formula & space group & system & theory & remark & result & experiment \\
\hline
beta-cobalt metal & - & (110) slab, 4.9 Å film & DFT (PBEsol) & doubtful & work function Φ 4.67 eV & Co (fcc, Fm-3m): work function 5 eV \\
MgSi & P-1 & (010) surface, 11.5 Å film & BLYP & doubtful: it includes the strain energy of another functional's geometry & specific surface energy 0.42 J m-2 & - \\
B2NP & P3m1 & - & MACE-MPA-0 (machine-learned potential) & - & cell volume per atom 9.1 Å³/atom & - \\
rhombohedral ordered Cd$_{0.25}$Zn$_{0.75}$O & R3m & $\mathrm{N_{O}}$ center (site 4 of 4), 25% N & DFT (PBE) & - & calculated energy of the lowest unoccupied state relative to the highest occupied state 0.000 eV & - \\
monoclinic BiSbSeTe$_{2}$ & C2/m & - & PBE+D3 & - & cell volume per atom 32.2 Å³/atom & - \\
SrPbZrTiO6 & Pm & - & DFT (PBE) & doubtful: the cell and its end members may not have kept one structure & ΔH$_{mix}$ relative to Pb$_{2}$ZrTiO$_{6}$ (Pmm2) and Sr$_{2}$ZrTiO$_{6}$ (Pmm2) -4.367 meV per atom & - \\
monoclinic ordered In$_{0.25}$Ga$_{0.75}$Se & Cm & freestanding sheet, 1 layer & HSE06@PBE & - & calculated VBM–CBM gap 2.58 eV & - \\
orthorhombic CoNiGe$_{2}$ & Pmn2$_{1}$ & (010) slab, 5.3 Å film & DFT (LDA) & doubtful: it includes the strain energy of another functional's geometry & specific surface energy 2.57 J m-2 & - \\
wurtzite indium monoarsenide & - & (10$\bar{1}$0) slab, 11.1 Å film & DFT (PBEsol) & - & average nearest-neighbor distance 2.603 Å; geometric slab thickness excluding atomic radii 9.291 Å; minimum interatomic distance 2.550 Å & - \\
hexagonal InAl$_{3}$C$_{3}$ & P$\bar{6}$m2 & $\mathrm{Sn_{Al}}$ center (4-fold site), 16.7% Sn & MS2 & - & near-Fermi-level density of states (DOS, window half-width ≈ 0.4 eV) 0.179 states/eV per atom & - \\
rhombohedral ZnSnCTe & R3m & (11$\bar{2}$0) slab, 7.6 Å film & PBE+D3 & doubtful: it includes the strain energy of another functional's geometry & specific surface energy 0.71 J m-2 & - \\
alpha-dilanthanum trisulfide & - & (010) slab, 6.1 Å film & DFT (LDA) & - & ionization energy 5.18 eV & - \\
CuPt-ordered InAs$_{0.5}$Sb$_{0.5}$ & R3m & $\mathrm{Te_{Sb}}$ center, 1 in 7 & DFT (PBE) & - & substitution energy -0.27 eV & - \\
tetragonal ordered MgSn$_{0.5}$Si$_{0.5}$N$_{2}$ & I$\bar{4}$ & neutral $\mathrm{v_{Mg}}$ center (site 2 of 2), 32-atom cell & DFT (PBE) & - & net magnetic moment of the simulation cell (spin only) 2 Bohr magnetons; maximum site-projected spin moment 0.312 Bohr magnetons & - \\
rhombohedral Ag$_{2}$Cu$_{2}$Al & R3m & (11$\bar{2}$0) slab, 8.4 Å film & DFT (PBE) & doubtful & near-Fermi-level density of states (DOS, window half-width ≈ 0.2 eV) 0.348 states/eV per atom & - \\
trigonal Ga$_{3}$SbAs$_{2}$ & P3m1 & (11$\bar{2}$0) slab, 8.4 Å film & DFT (PBE) & - & electron affinity 3.91 eV & - \\
cubic Laves phase LuFe$_{2}$ & - & $\mathrm{Ni_{Fe}}$ center, 1 in 16 & DFT (PBE) & - & near-Fermi-level density of states (DOS, window half-width ≈ 0.4 eV) 0.922 states/eV per atom; spin polarisation near the Fermi level -18.53 %; net magnetic moment of the simulation cell (spin only) 25.41 Bohr magnetons; maximum site-projected spin moment 1.957 Bohr magnetons & - \\
monoclinic ordered Na$_{0.75}$Li$_{0.25}$VO$_{3}$ & C2 & - & DFT (PBE) & - & cell volume per atom 14.2 Å³/atom & - \\
Al2TaNbO8 & Cm & - & DFT (PBE) & doubtful & hole effective mass (harmonic mean over directions) 1.325 m_0 & - \\
tetragonal thallium gallium ditelluride & I4/mcm & (101) slab, 10.5 Å film & HSE06@PBE & - & electron affinity 3.97 eV & - \\
cubic Li$_{3}$TlTe$_{3}$ & Pm$\bar{3}$m & $\mathrm{Pb_{Tl}}$ center, 1 in 8 & DFT (PBEsol) & doubtful: it includes the strain energy of another functional's geometry & substitution energy -0.26 eV & - \\
trigonal ordered InSe$_{0.75}$S$_{0.25}$ & P3m1 & neutral $\mathrm{v_{S}}$ center, 32-atom cell, from the pure elements & PBE+D3(BJ) & - & E$_{form}$ 2.57 eV & - \\
rhombohedral metallic silver & R$\bar{3}$m & - & PBE+D3 & - & near-Fermi-level density of states (DOS, window half-width ≈ 0.2 eV) 0.274 states/eV per atom; average electron speed at the Fermi level 12.99 10⁵ m/s & - \\
RuIr & P4/mmm & (110) surface, 7.7 Å film & DFT (PBE) & - & work function Φ 5.25 eV & - \\
PbGe2C & P-6m2 & - & DFT (PBE) & - & E$_{f}$ 0.65 eV per atom & - \\
orthorhombic TiWAl$_{6}$ & Cmmm & neutral $\mathrm{v_{Ti}}$ center, 32-atom cell, from the pure elements & PET-MAD-S 1.6 (machine-learned potential) & - & E$_{form}$ 2.40 eV & - \\
collapsed tetragonal calcium iron arsenide & - & - & DFT (PBE) & - & near-Fermi-level density of states (DOS, window half-width ≈ 0.2 eV) 0.484 states/eV per atom & - \\
CoNiAl2 & P21 & (001) surface, 4.6 Å film & DFT (PBEsol) & - & specific surface energy 2.13 J m-2 & - \\
orthorhombic ordered Hf$_{0.5}$Ti$_{0.5}$Si & Pmn2$_{1}$ & $\mathrm{As_{Si}}$ center (next to 3 Hf, 2 Si and 4 Ti), 1 in 16 & DFT (PBE) & doubtful: it includes the strain energy of another functional's geometry & substitution energy 0.43 eV & - \\
vacancy-ordered double perovskite cesium hexabromostannate(IV) & Fm$\bar{3}$m & (111) slab, 12.5 Å film & RPBE & - & electron affinity 4.40 eV & - \\
trigonal AgInSn & P3m1 & (11$\bar{2}$0) slab, 5.2 Å film & DFT (LDA) & - & calculated VBM–CBM gap 0.00 eV & - \\
TaAsO & P21/c & (010) surface, 5.6 Å film & DFT (r2SCAN) & - & electron affinity 4.56 eV & - \\